Crystal & Case & Theory & Remark & Ni 2p3/2 core-level binding energy (CLBE, Fermi-level reference, aligned to one measured peak) [eV] \\
\hline
pristine (010) facet of Pnma NiSi (smallest lattice constant b) & surface Ni atom (bonded to 6 Si, and to Ru of the adsorbate; 1.3 Å below the adsorbate-free surface's top heavy atom) beside intact adsorbed Ru(EtCp)2, adsorption density 0.44 nm⁻² & RPBE ΔSCF on r2SCAN+rVV10 geometries & its lab check passed, but had no case like this; the thin slab distorts; the surface is metastable, as it has a lower form; partly dissociated, with a bond stretched by over 18%; its calibration, in a metal, may not carry over & 853.34 \\